Computed values

| Compound | Space group | Case | Method | Result |
|---|---|---|---|---|
| InVS2Se2 | Cm | - | PBE+D3(BJ) | density of states within about 0.2 eV of the Fermi level 0.265 states/eV per atom; spin polarisation near the Fermi level 83.53 %; largest spin moment on one atom 1.725 μB |
| TaTi3Si4 | Pm | - | GGA-PBEsol | density of states within about 0.2 eV of the Fermi level 0.480 states/eV per atom |
| RuNi3Si4 | R3 | - | r²SCAN+rVV10 | density of states within about 0.2 eV of the Fermi level 0.304 states/eV per atom |
| PdNi3Ge2Si2 | Pm | -3% strain applied along the [100] axis | TPSS | density of states within about 0.2 eV of the Fermi level 0.313 states/eV per atom |